Compound; Symmetry; Case; Method; Remark; Result
SnInAlSrO6; R3; -; TASK; doubtful; orientationally averaged effective hole mass (harmonic average) 2.629 mₑ
MnCrV4; P4/mmm; -; PET-OMat-S (machine-learned potential); -; lowest ω_opt(Γ) (< 0 if imaginary) 96.32 cm-1
Sn2Cu2Ni; P-6m2; +1.2% shear strain between [1-100] and [0001]; r²SCAN; -; "average nearest-neighbor distance 2.507 angstrom; d_min(Cu–first shell) 2.518 angstrom; maximum distance from Cu to its first-shell neighbors 2.803 angstrom"
BeGeSb2; I-42d; -; PET-OMat-S (machine-learned potential); -; enthalpy of formation 0.04 eV/atom
Al2RuHf; F-43m; -; PET-MAD-S 1.6 (machine-learned potential); without LO-TO splitting; highest optical phonon frequency at Γ 326 cm-1
ZnNiY2; Fm-3m; -; SOGGA; -; "elastic stiffness constant C44 38.23 GPa; unscreened plasma energy averaged over polarisation directions 4.096 eV; ρ_0λ averaged over transport directions 14.84 10⁻¹⁶ Ω m²; Voigt-Reuss-Hill Poisson ratio ν_VRH 0.298; speed of sound (longitudinal, polycrystalline) 4.554 km/s; polycrystalline shear wave velocity 2.443 km/s"
NaAuZn2Sn; I4mm; on the lattice of SrAuZn2Sn; PBEsol; -; lowest ω_opt(Γ) (< 0 if imaginary) 19.40 cm-1
Ga3AlBN5; R3m; -; TASK; -; electron effective mass m* 0.27 mₑ